{"formula": "single H₂ molecule on free-standing pristine H-phase WS₂ monolayer", "case": "split apart and chemisorbed", "xc": "r²SCAN+rVV10", "remark": "bonds of the sheet break open; one such state, which may not be the lowest", "distance of its centre of mass from the sheet's mid-plane [Å]": 1.49, "Bader charge of the molecule's atoms together [e]": -0.43, "shortest distance from the molecule's H to the sheet's W [Å]": 1.80, "shortest distance from the molecule's H to the sheet's S [Å]": 1.39, "H-H distance between the molecule's formerly bonded atoms [Å]": 3.636, "largest displacement of an atom of the sheet [Å]": 0.42}